DFT results

Formula  Space group  Method  Result  observed
SnBi₂K₂Se₆  P-31m  r2SCAN+rVV10  electron mass (in the ab plane) 0.49 m_e; electron mass (along c) 8.0 m_e  -
MgP  P4₂/mnm  r2SCAN  electron mass (in the ab plane) 0.32 m_e; electron mass (along c) 0.35 m_e  -
MoSe₂Cl₁₂  Fdd2  r2SCAN+U+rVV10  electron mass (along c) 15 m_e; electron mass (along a) 16 m_e; electron mass (along b) 46 m_e  -
V₄O₃F₉  P1  r2SCAN+U  electron mass (at 3° from [1−10]) 4.7 m_e; electron mass (along [110]) 21 m_e  -
AgTmBaSe₃  Cmcm  r2SCAN+rVV10  electron mass (along a) 0.36 m_e; electron mass (along b) 0.97 m_e; electron mass (along c) 1.0 m_e  -
15R-ZnS  -  r2SCAN  electron mass (in the ab plane) 0.21 m_e; electron mass (along c) 0.20 m_e  ZnS (wurtzite, P63mc): electron mass = 0.28 m_e (in the basal plane), electron mass = 0.28 m_e (along c)
Hf₁₅SiO₃₂  P1  r2SCAN  electron mass (at 8° from the normal to the ab plane) 1.6 m_e; electron mass (at 8° from [1−10]) 3.2 m_e; electron mass (at 11° from [110]) 6.7 m_e  -
MnBrCl  C2/m  r2SCAN+U+rVV10  electron mass (along b) 0.71 m_e  -
UAg₂Sb₂S₆  C2/m  r2SCAN  electron mass (along b) 7.8 m_e; electron mass (at 2° from a) 8.9 m_e; electron mass (at 2° from the normal to the ab plane) 37 m_e  -
NpNa₄O₅  I4/m  r2SCAN  electron mass (along c) 2.4 m_e  -
HfTiNi2Sn2  Pm  r2SCAN  electron mass (at 2° from the normal to the ab plane) 0.66 m_e; electron mass (across that direction) 0.73 m_e  -
Bi₂SrS₄  R-3m  r2SCAN+rVV10  electron mass (in the ab plane) 0.22 m_e  -